Computed values

formula & space group & functional & effective hole mass 2° away from the [101] direction [m_e] & hole effective mass along b [m_e] & effective hole mass 5° away from the [10−1] direction [m_e] \\
\hline
K3Na2PuO6 & C2/m & r²SCAN & 4.7 & 5.7 & 12 \\